r2SCAN predicts that TiCu4ZnIn2 [P4/mmm] has a nearest neighbours (Cu–In) of 2.66 Å, a nearest neighbours (Cu–Zn) of 2.66 Å and a nearest neighbours (Ti–Cu) of 2.72 Å.

r2SCAN gives NdHg2 [P6/mmm] a nearest neighbours (Hg–Hg) of 2.86 Å and a nearest neighbours (Nd–Hg) of 3.37 Å.

r2SCAN+rVV10 predicts that RbSrVS4 [P2_1/m] has a nearest neighbours (V–S) of 2.14 Å, a nearest neighbours (Sr–S) of 2.99 Å and a nearest neighbours (Rb–S) of 3.39 Å.

r2SCAN gives Na2CrH5 [Pnma] a nearest neighbours (Cr–H) of 1.68 Å and a nearest neighbours (Na–H) of 2.28 Å.

r2SCAN gives Y5PtGa2 [I4/mcm] a nearest neighbours (Ga–Ga) of 2.52 Å, a nearest neighbours (Y–Ga) of 2.95 Å and a nearest neighbours (Y–Pt) of 3.12 Å.

r2SCAN gives YCo6Sn6 [Immm] a nearest neighbours (Co–Sn) of 2.64 Å and a nearest neighbours (Y–Sn) of 2.92 Å.

r2SCAN+rVV10 gives Sr3MgI6Br2 [C2/m] a nearest neighbours (Mg–I) of 2.93 Å and a nearest neighbours (Sr–Br) of 3.05 Å.

r2SCAN+U predicts that CsKWF6 [P-31c] has a nearest neighbours (W–F) of 1.98 Å, a nearest neighbours (K–F) of 2.65 Å and a nearest neighbours (Cs–F) of 3.02 Å.

r2SCAN predicts that Gd3Mg3Hg2Zn [P-62m] has a nearest neighbours (Mg–Zn) of 2.80 Å, a nearest neighbours (Mg–Hg) of 3.03 Å and a nearest neighbours (Gd–Hg) of 3.14 Å.

r2SCAN+U predicts that YMnF5 [C2/c] has a nearest neighbours (Mn–F) of 2.06 Å and a nearest neighbours (Y–F) of 2.13 Å.

r2SCAN gives Sr2BiSbO6 [P2_1/c] a nearest neighbours (Sb–O) of 2.00 Å, a nearest neighbours (Bi–O) of 2.33 Å and a nearest neighbours (Sr–O) of 2.50 Å.

r2SCAN+rVV10 predicts that C18H22CuN4O6 [P-1] has a nearest neighbours (N–H) of 1.03 Å, a nearest neighbours (H–C) of 1.07 Å, a nearest neighbours (C–O) of 1.22 Å, a nearest neighbours (N–C) of 1.34 Å and a nearest neighbours (Cu–O) of 1.95 Å.

r2SCAN gives SrCa3Pu2N6 [C2/m] a nearest neighbours (Pu–N) of 2.04 Å, a nearest neighbours (Ca–N) of 2.33 Å and a nearest neighbours (Sr–N) of 2.52 Å.

r2SCAN+rVV10 predicts that MnTaS4 [P2/m] has a nearest neighbours (Mn–S) of 2.41 Å and a nearest neighbours (Ta–S) of 2.41 Å.

r2SCAN gives Ca2AlRuO6 [P4/mmm] a nearest neighbours (Al–O) of 1.88 Å, a nearest neighbours (Ru–O) of 1.89 Å and a nearest neighbours (Ca–O) of 2.68 Å.

r2SCAN predicts that TlCuPSe3 [P2_1/c] has a nearest neighbours (P–Se) of 2.18 Å, a nearest neighbours (Cu–Se) of 2.32 Å and a nearest neighbours (Tl–Cu) of 3.27 Å.

r2SCAN+rVV10 gives K6EuI8 [Fm-3m] a nearest neighbours (Eu–I) of 3.26 Å and a nearest neighbours (K–I) of 3.49 Å.

r2SCAN+rVV10 predicts that PtH14C10O4 [P-1] has a nearest neighbours (H–C) of 1.08 Å, a nearest neighbours (C–O) of 1.28 Å and a nearest neighbours (Pt–O) of 1.98 Å.

r2SCAN+U+rVV10 gives Fe2PdBr8 [C2/m] a nearest neighbours (Fe–Br) of 2.29 Å and a nearest neighbours (Pd–Br) of 2.47 Å.

r2SCAN predicts that Ba8RhAu4 [R-3m] has a nearest neighbours (Ba–Rh) of 3.14 Å and a nearest neighbours (Ba–Au) of 3.24 Å.

r2SCAN+rVV10 predicts that Rb2Sm2US6 [C2/m] has a nearest neighbours (U–S) of 2.71 Å, a nearest neighbours (Sm–S) of 2.80 Å and a nearest neighbours (Rb–S) of 3.34 Å.

r2SCAN gives CsAu(SO4)2 [P21/c] a nearest neighbours (S–O) of 1.43 Å, a nearest neighbours (Au–O) of 2.00 Å and a nearest neighbours (Cs–O) of 3.13 Å.

r2SCAN+rVV10 gives Sr3PtP2 [Pnma] a nearest neighbours (Pt–P) of 2.51 Å, a nearest neighbours (Sr–Pt) of 2.98 Å and a nearest neighbours (Sr–P) of 3.06 Å.

r2SCAN predicts that Y3Pd13B2 [P6/mmm] has a nearest neighbours (Pd–B) of 2.15 Å, a nearest neighbours (Pd–Pd) of 2.67 Å and a nearest neighbours (Y–Pd) of 3.06 Å.

r2SCAN gives Ca2Ni5B4 [C2/m] a nearest neighbours (B–B) of 1.66 Å, a nearest neighbours (Ni–B) of 1.99 Å and a nearest neighbours (Ca–B) of 2.78 Å.

r2SCAN predicts that Ti3MoIr2 [Cmmm] has a nearest neighbours (Ti–Mo) of 2.65 Å and a nearest neighbours (Ti–Ir) of 2.69 Å.

r2SCAN+rVV10 predicts that K2AgCdBr6 [P2_1/c] has a nearest neighbours (Ag–Br) of 2.61 Å, a nearest neighbours (Cd–Br) of 2.62 Å and a nearest neighbours (K–Br) of 3.24 Å.

r2SCAN predicts that MgRhCuGa [F-43m] has a nearest neighbours (Mg–Cu) of 2.62 Å and a nearest neighbours (Rh–Ga) of 2.62 Å.

r2SCAN predicts that Mg2Ni3Ga4 [Fmmm] has a nearest neighbours (Ni–Ga) of 2.41 Å and a nearest neighbours (Mg–Mg) of 2.79 Å.

r2SCAN predicts that Ti2GeSi [Amm2] has a nearest neighbours (Ge–Si) of 2.46 Å, a nearest neighbours (Ti–Si) of 2.53 Å and a nearest neighbours (Ti–Ge) of 2.57 Å.

r2SCAN predicts that CsRbAuF6 [Cm] has a nearest neighbours (Au–F) of 1.94 Å, a nearest neighbours (Rb–F) of 2.95 Å and a nearest neighbours (Cs–F) of 2.96 Å.

r2SCAN+U+rVV10 predicts that Cs2MnI2Br4 [I4/mmm] has a nearest neighbours (Mn–Br) of 2.46 Å, a nearest neighbours (Mn–I) of 2.99 Å and a nearest neighbours (Cs–Br) of 3.76 Å.